{"compound": "Zn4TlP3", "space_group": "R-3m", "method": "r²SCAN", "average Bader charge of Zn [e]": 0.66, "average Bader charge of Tl [e]": 0.52, "average Bader charge of P [e]": -1.05}
{"compound": "Ba2Mn5Ge4", "space_group": "C2/m", "method": "r²SCAN", "average Bader charge of Ba [e]": 1.28, "average Bader charge of Mn [e]": 0.47, "average Bader charge of Ge [e]": -1.23}
{"compound": "Ti3MoMn4", "space_group": "P4/mmm", "method": "r²SCAN", "average Bader charge of Ti [e]": 1.16, "average Bader charge of Mo [e]": 0.08, "average Bader charge of Mn [e]": -0.89}
{"compound": "Hf6C4P", "space_group": "Cmcm", "method": "r²SCAN", "average Bader charge of Hf [e]": 1.77, "average Bader charge of C [e]": -2.18, "average Bader charge of P [e]": -1.88}
{"compound": "Sc8InS4", "space_group": "I4/m", "method": "r²SCAN", "average Bader charge of Sc [e]": 1.20, "average Bader charge of In [e]": -2.10, "average Bader charge of S [e]": -1.87}
{"compound": "C14H12CdN4O5S2", "space_group": "C2/c", "method": "r²SCAN+rVV10", "average Bader charge of Cd [e]": 1.27, "average Bader charge of C [e]": 0.47, "average Bader charge of O [e]": -1.24, "average Bader charge of N [e]": -1.37, "average Bader charge of H [e]": 0.29, "average Bader charge of S [e]": 0.16}
{"compound": "Rb2InP", "space_group": "Amm2", "method": "r²SCAN+rVV10", "average Bader charge of Rb [e]": 0.71, "average Bader charge of In [e]": -0.06, "average Bader charge of P [e]": -1.36}
{"compound": "K2NpSnBr8", "space_group": "P2/m", "method": "r²SCAN+U", "average Bader charge of K [e]": 0.86, "average Bader charge of Np [e]": 2.18, "average Bader charge of Sn [e]": 1.24, "average Bader charge of Br [e]": -0.64}
{"compound": "Sc6RuSn2", "space_group": "P-62m", "method": "r²SCAN", "average Bader charge of Sc [e]": 1.38, "average Bader charge of Ru [e]": -3.66, "average Bader charge of Sn [e]": -2.32}
{"compound": "Sr3YFeO6", "space_group": "R-3c", "method": "r²SCAN+U", "average Bader charge of Sr [e]": 1.58, "average Bader charge of Y [e]": 2.11, "average Bader charge of Fe [e]": 1.80, "average Bader charge of O [e]": -1.44}
{"compound": "Ba4IrAu", "space_group": "C2/c", "method": "r²SCAN+rVV10", "average Bader charge of Ba [e]": 0.84, "average Bader charge of Ir [e]": -1.97, "average Bader charge of Au [e]": -1.38}
{"compound": "Na3Ir(NO2)6", "space_group": "R-3m", "method": "r²SCAN", "average Bader charge of Na [e]": 0.91, "average Bader charge of Ir [e]": 1.34, "average Bader charge of N [e]": 0.47, "average Bader charge of O [e]": -0.57}